kesterite-type Cu2ZnSiTe4 / r2SCAN+rVV10 / cell volume per atom 26.2 Å^3/atom
Ca4ZnO5 in I4 / r²SCAN / depth of the hole polaron level 1.85 eV / self-trapping energy for holes 0.976 eV